First-principles data

We ran rev-vdW-DF2//r2SCAN+rVV10 on the etch step (*Si)2(*SiH)Si(OH) + HF(g) + H2O(g) → (*Si)2SiF(OH) + *SiH2 + H2O(g) (HF breaking the Si-Si dimer bond, with H2O as the proton's relay) on Si(100)-(2×1) bearing one H and one OH per dimer, with the OH groups lined up along one side of the row (periodic surface cell, 1.18 nm² in area) (remark: not checked against measurements; the surface is metastable, as it has a lower form) and found that its initial-state coadsorption energy E_coads for both molecules (negative values indicate binding) is -1.41 eV.
When a shorted capacitor of polar (Pca21) Hf0.5Zr0.5O2 (001) between Mo(110) electrodes (8 cation planes thick, ordered alloy, bcc Mo strained to fit the film, abrupt single-domain model, polarization counted from cubic fluorite, with Ru in place of the metal of the electrode's first plane at its top interface, polarized toward the top interface, at the interface that the polarization points toward) is calculated with r2SCAN+rVV10 (remark: not checked against measurements; an electrode reconstructed), the height of the first electrode layer above the film's outermost cations is 2.44 Å, the buckling Δz of the first electrode plane is 0.37 Å, the electrode Bader charge (half nearest the interface) is -1.60 e/nm², the mean O Bader charge (outermost O sites of the film) is -1.24 e and the maximum O–cation rumpling at the film's termination (positive for O outward) is 0.55 Å.
When the reaction Zr(OiPr)* + iPrOH(g) → Zr(OiPr)2* + H* (on O) at a top Zr atom (originally bonded to 6 O) on clean m-ZrO₂(1̄11) (periodic surface cell, 1.33 nm² in area) is calculated with r2SCAN+rVV10 (remark: not checked against measurements), the reaction energy for uptake of the ligand is -1.67 eV.
We ran harmonic transition-state theory on rev-vdW-DF2 on the Mo₃Si(110) surface reaction SiH₃Cl* → SiH₃* + Cl* (Si-terminated slab, 8.9 at./nm² of preadsorbed Si) (slab area 1.35 × 10⁻¹⁴ cm² per cell) (remark: this method missed its lab check on clean surfaces' barriers) and found that its log10 of the forward rate constant in s⁻¹ at 200 °C is 6.4, its log10 of the forward rate constant in s⁻¹ at 300 °C is 7.3, its log10 of the forward rate constant in s⁻¹ at 400 °C is 7.9, its log10 k_b (s⁻¹ per site, unit coverages) at 300 °C is 0.5 and its common logarithm of the reaction probability per molecule striking the surface from the gas at 300 °C is -4.4.
We ran PBEsol at r2SCAN's lattice on P on O's site in wurtzite ZnO (P63mc) (charge -1, C3v symmetry) and found that its mean separation of the defect's phosphorus atom from 4 neighbouring zinc atoms is 2.212 Å.
When a 3-atom Nb cluster on bare β-Si₃N₄(0001) (putative global minimum, unreacted with the surface) is calculated with rev-vdW-DF2 (remark: the same calculation in r2SCAN+rVV10 missed its lab check; a much lower form may have been missed; the surface is metastable, as it has a lower form), the energy per atom relative to the bulk metal is 0.29 eV.
When one Cd atom on a free-standing octahedral (1T) HfSe₂ monolayer missing one Se atom from its upper face (landing site for approach from below) is calculated with r2SCAN+rVV10, the q_Bader(Cd) is 0.06 e, the site-projected moment of Cd (Hirshfeld scheme) is 0.00 μB, the N↑ − N↓ is 0.0 μB and the r_min(Cd–Se) is 3.61 Å.
We ran ωB97M-V/C-PCM//B3LYP-D4 on the aqueous-phase hydrolysis of the Ge-Se linkage by H₃O⁺ in the GeH₂(OH)-SeGeH₃ cluster representing GeSe (explicit solvation by 3 further H2O, 1 mol dm⁻³ etchant, by an associative mechanism) (remark: this method missed its lab check; probably too high, as the hydronium must stay beside the bond) and found that its Gibbs energy change ΔG for forming the prereaction complex from the separated reactants at 25 °C is 35.7 kJ/mol, its Gibbs energy of the first transition state relative to the separated reactants, 4 H transfers, 25 °C is 128.5 kJ/mol, its Gibbs energy at 25 °C of intermediate 1 (bond not yet cleaved) with respect to the infinitely separated reactants is 121.6 kJ/mol, its ΔG(separated reactants → adduct Int2) at 25 °C is 89.4 kJ/mol and its ΔG_PC relative to isolated reactants (T = 25 °C) is 74.7 kJ/mol.
We ran r2SCAN ΔSCF on r2SCAN+rVV10 geometries on a surface O atom (bonded to H and Ga, and to Zn of the adsorbate; donating an H bond to O; level with the adsorbate-free surface's top heavy atom; one of 3 alike) beside the adsorbed product of the step O-H* + ZnEt2 → O-ZnEt* + C2H6 on (3OH + H₂O)/GaN(0001) with one adsorbate on each top-layer Ga (θ = 0.95 nm⁻²) (remark: its lab check passed, but had no case like this; the slab has an unscreened polarization field; the surface is metastable, as it has a lower form; the slab's own field lowers the top's lines by roughly 0.2 eV against the substrate's; the product may have lower forms) and found that its O 1s BE (vs. E_vac of the adsorbate-free surface, one-point calibration to experiment) is 536.29 eV.
We ran GGA-PBEsol on interstitial Ag in zinc-blende GaP (F-43m) (in the lowest form on its migration path) (remark: a rival form or path lies close; not checked against measurements) and found that its ΔV_rel (q = +1, E_F = E_V) is 17.5 Å3 and its relaxation volume for q = +1, E_F at the CBM is 14.1 Å3.
When interstitial H in amorphous Sn-Zn oxide (Sn:Zn = 1:2) (154-atom sample no. 5) is calculated with HISS + transition-state theory with r2SCAN prefactors (remark: a learned potential made the glass; the activation energy is too high, to judge by measurements on In-Ga-Zn oxides), the log₁₀ D_q (cm² s⁻¹), q = +1, at 100 °C is -16.1, the log₁₀ D_q (cm² s⁻¹), q = +1, at 200 °C is -13.0, the log₁₀ D_q (cm² s⁻¹), q = +1, at 300 °C is -11.0 and the log₁₀ D_q (cm² s⁻¹), q = +1, at 400 °C is -9.6.
We ran HSE06 ΔSCF on r2SCAN geometries on an O atom (neighbours Zn at 2.08 Å (which has 5 O), In at 2.10 Å (6 O), In at 2.14 Å (6 O), In at 2.30 Å (6 O)) in amorphous In-Ga-Zn-O (In:Ga:Zn = 4:1:1) (quenched structure 5, no defects) (remark: not checked against measurements; a learned potential made the glass) and found that its O 1s XPS binding energy shift vs. the mean over O atoms in the defect-free film is -0.38 eV.
When Se substituting for Ge at an undissociated screw dislocation in germanium (Fd3̄m) (Burgers vector 1/2⟨110⟩, line along ⟨110⟩, core structure: glide set, reconstructed with a double period, one defect per 16.1 Å of line) is calculated with HSE06 on r2SCAN geometries (remark: not checked against measurements; an electronic state is unsure), the most stable charge state at the dislocation core with the Fermi level 48% of the way up the gap is 0.00 e, the most stable charge state in the bulk with the Fermi level 48% of the way up the gap is 1 e, the bulk defect level (+2/+1) above E_v is 0.35 eV and the bulk defect level (+1/0) above E_v is 0.64 eV.
When Mo migration by the vacancy mechanism in ScAl (Pm-3m) (on Al's site, paired with a vacancy of Al) is calculated with PBEsol on r2SCAN geometries (remark: not checked against measurements), the solute–vacancy binding energy (positive = attractive) is -0.16 eV.
We ran LAK on r2SCAN geometries on Pmc21 MgZnO₂ doped with 2.6×10^21 cm^-3 Sb on Mg sites (12.5% substitution) (long-range-ordered alloy, q = 0 dopant with periodic images, r2SCAN lattice of the undoped host, site point group m, no SOC) (remark: not checked against measurements; the host is distorted throughout the cell; another form is close in energy, and other methods may prefer it; one dopant per cell can't show mixed charge states) and found that its host-band free-carrier count per dopant is 0.00.
We ran HISS on near-interfacial nitrogen vacancy in the Si₄O₅N₂/Si(001) system (depth 3.0 Å in a-Si₄O₅N₂ from interface 2, site with 3 Si bonds, Fermi level at the Si valence-band maximum, referenced to N₂ molecules) (remark: one site in one model; the defect moves or rebonds away from this site; its rebonding leaves an atom further out short of a bond; not checked against measurements) and found that its E_f (q = 0) is 3.66 eV and its E_f (q = -1) is 4.60 eV.
We ran LAK on r2SCAN geometries on Se-doped SiGe (F-43m, 7.3×10²⁰ cm⁻³, 3.12% of Si sites substituted) (non-SOC calculation, atomically ordered alloy, regular array of charge-neutral dopants, local symmetry -43m, undoped lattice constants from r2SCAN) (remark: not checked against measurements; its carriers are neither clearly free nor bound; the conduction band edge is ill-defined) and found that its ΔE of the lowest split CBM level (doped minus undoped) is -0.314 eV, its fraction of conduction-band-edge spectral weight in the lowest of the split levels is 34 %, its doping-induced energy shift of the second level from the bottom of the split CB edge manifold is -0.016 eV, its unfolding weight of the second CBM sublevel in order of increasing energy is 34 %, its shift ΔE of the third-lowest CBM-derived level upon doping is 0.179 eV and its spectral weight of the third-lowest level into which the conduction band edge splits is 31 %.
When Co substituting for Ru at the Σ9 (221)[11̄0] symmetric tilt grain boundary in CsCl-type RuAl (1 solute atom per 0.80 nm²) is calculated with GGA-PBEsol (remark: not checked against measurements; the fracture surfaces are metastable), the change in ideal work of separation per segregant atom, Rice-Wang thermodynamic model, segregant at its most favourable site on either fracture surface (negative if embrittling) is -0.85 eV.
When the point defect Cu_La in A-lanthanum oxide (charge +1, spin 1/2, about C1 symmetry, nucleus: La with 7 O at 2.26 to 2.80 Å, 2.75 Å from the atom with the most spin) is calculated with DD-PBE0 on HSE06 geometries (remark: a lower, rearranged state exists; the isotropic part lacks core polarization), the isotropic hyperfine constant a_iso of ¹³⁹La is -13.1 MHz and the b(¹³⁹La) (A∥ = a_iso + 2b) is -1.48 MHz.
We ran PBEsol on HSE06 geometries on F_O–Al_Ti in rutile titanium dioxide (P4₂/mnm) (charge -1, spin 1/2, about C1 symmetry, nucleus: Al with 5 O at 1.87 to 1.95 Å and 1 F at 1.91 Å, part of the defect, 3.48 Å from the atom with the most spin) (remark: the isotropic part lacks core polarization) and found that its ²⁷Al isotropic hyperfine coupling constant is 0.13 MHz and its ²⁷Al dipolar hyperfine coupling b (A_∥ = a_iso + 2b) is 0.21 MHz.
When an extra iridium atom in H-free silicon oxycarbide glass containing 9% C (defect charge +2, E_F at mid-gap, mean over cells (lowest-energy site in each)) is calculated with PBEsol on r2SCAN geometries (remark: not checked against measurements; the glass is a bond-switching model), the E_sol vs. bulk Ir is 5.97 eV and the dissolution energy with respect to a free Ir atom is -2.41 eV.
We ran rev-vdW-DF2 on an ordered monolayer of the sulfonic acid C8H18O3S (R-SO3H → RSO3* + H*, R = octyl, H* on a surface anion) on bare RuO2(110) (3.4 molecules per nm², 2 per cell) (remark: not checked against measurements; r2SCAN+rVV10's magnetism here may be an artefact; without spin, though the layer may be magnetic) and found that its monolayer formation energy per molecule from the uncoated substrate and the vapor (negative values favorable) is -3.09 eV and its areal reaction energy ΔE/A (uncoated surface and gas as reference, ΔE < 0 favorable) is -10.5 eV/nm².
We ran r2SCAN with semicore states on an O atom (bonded to 4 Zn at 1.96 to 2.01 Å) in amorphous Ga-Zn oxide (Ga:Zn = 1:5) (defect-free, quenched sample 5) (remark: such values missed their lab check; a learned potential made the glass) and found that its ¹⁷O quadrupole coupling constant (C_Q) is 1.01 MHz.
We ran r²SCAN on near-interfacial O_i defect in an a-Al₂O₃/a-SiO₂ stack (in amorphous SiO₂, 0.7 Å from interface 2, coordinated by 1 Al and 1 Si in charge state +1 and by 1 Al and 1 Si in charge state -2) (remark: one site in one model; the defect moves or rebonds away from this site; its depth differs with its charge; the same calculation in HSE06 missed its lab check) and found that its effective Hubbard correlation energy U of the defect at charge 0 is 1.44 eV and its effective Hubbard correlation energy U of the defect at charge -1 is 0.63 eV.